First-principles data

- Cs$_{14}$Ag$_7$Bi$_6$AuCl$_{42}$ [P-1]: HSEsol ΔH$_f$ -1.42 eV atom⁻¹
- Ni$_2$Pt$_5$O$_{12}$ [P2/m]: r2SCAN+U ΔH$_f$ -0.75 eV atom⁻¹
- YZr$_4$N$_6$ [Cmcm]: r2SCAN meta-GGA ΔH$_f$ -1.92 eV atom⁻¹
- Sc3N2H2 [R-3m]: r2SCAN meta-GGA ΔH$_f$ -1.56 eV atom⁻¹
- AgMo$_3$O$_{10}$ [P-4m2]: r2SCAN+U ΔH$_f$ -1.54 eV atom⁻¹
- Na$_2$BaHgTe$_2$ [P-3m1]: r2SCAN+rVV10 ΔH$_f$ -1.20 eV atom⁻¹
- PbMg$_6$Se$_8$ [Fm-3m]: r2SCAN+rVV10 ΔH$_f$ -1.19 eV atom⁻¹
- Ba$_3$MgGeAs$_4$ [C2]: HSEsol ΔH$_f$ -1.00 eV atom⁻¹
- Y$_4$Rh$_3$ [I-43d]: r2SCAN meta-GGA ΔH$_f$ -0.75 eV atom⁻¹
- In4TaF9 [P-43m]: r2SCAN+rVV10 ΔH$_f$ -2.40 eV atom⁻¹
- ordered Cs$_{0.5}$Na$_{0.5}$LuTe$_2$ [R-3m]: r2SCAN+rVV10 ΔH$_f$ -1.53 eV atom⁻¹
- perovskite cadmium hafnate: r2SCAN meta-GGA ΔH$_f$ -2.77 eV atom⁻¹
- Ba8Pd8O23 [P-1]: r2SCAN+U ΔH$_f$ -1.74 eV atom⁻¹
- Ba$_3$Rh$_2$O$_9$ [P6$_3$/mmc]: r2SCAN meta-GGA ΔH$_f$ -1.76 eV atom⁻¹
- Ca3MgTe4 [I4/mmm]: r2SCAN meta-GGA ΔH$_f$ -1.66 eV atom⁻¹
- Ba$_3$Nb$_8$HO$_{13}$ [Cmmm]: r2SCAN meta-GGA ΔH$_f$ -2.60 eV atom⁻¹
- MoO2Cl2 [Fmm2]: r2SCAN+rVV10 ΔH$_f$ -1.66 eV atom⁻¹; vs experimental value: MoO2Cl2 (phase not stated): formation enthalpy -732.1 kJ/mol, or -1.518 eV/atom (298 K)
- MnP-type palladium monogermanide [Pnma]: r2SCAN meta-GGA ΔH$_f$ -0.42 eV atom⁻¹
- GdCd$_7$Zn$_8$GeTe$_7$Se$_8$ [R3m]: r2SCAN+rVV10 ΔH$_f$ -0.62 eV atom⁻¹
- phosphorus trioxide [P-1]: HSE06+D3 ΔH$_f$ -1.69 eV atom⁻¹; vs experimental value: P4O6 (P21/m): formation enthalpy -1640.1 kJ/mol (298 K)
- Cs6As2Se7 [P21/m]: HSE06+D3 ΔH$_f$ -1.03 eV atom⁻¹
- Cs$_2$NiTe$_3$ [P2$_1$/m]: r2SCAN+rVV10 ΔH$_f$ -0.78 eV atom⁻¹
- bismuth tetratitanate [C2/c]: r2SCAN meta-GGA ΔH$_f$ -2.75 eV atom⁻¹
- Li$_2$Sc$_2$Hf$_2$N$_5$ [P-3m1]: r2SCAN meta-GGA ΔH$_f$ -1.77 eV atom⁻¹
- TbIr2P [P21/c], no spin: r2SCAN meta-GGA ΔH$_f$ -1.01 eV atom⁻¹
- Cs$_3$Ta$_{18}$W$_{12}$Sn$_2$Sb$_4$ [C2/m]: r2SCAN+rVV10 ΔH$_f$ -0.14 eV atom⁻¹
- CdBeS$_2$ [Pna2$_1$]: r2SCAN meta-GGA ΔH$_f$ -0.98 eV atom⁻¹
- Pb$_{26}$HgS$_{27}$ [Fm-3m]: r2SCAN+rVV10 ΔH$_f$ -0.65 eV atom⁻¹
- LiSiB [Pnma]: r2SCAN meta-GGA ΔH$_f$ -0.09 eV atom⁻¹
- zinc metavanadate [P4$_2$/mnm]: r2SCAN+rVV10 ΔH$_f$ -2.26 eV atom⁻¹
- V$_5$B$_{12}$ [C2/m]: r2SCAN meta-GGA ΔH$_f$ -0.66 eV atom⁻¹
- TiFeGe2 [Pbam]: r2SCAN meta-GGA ΔH$_f$ -0.35 eV atom⁻¹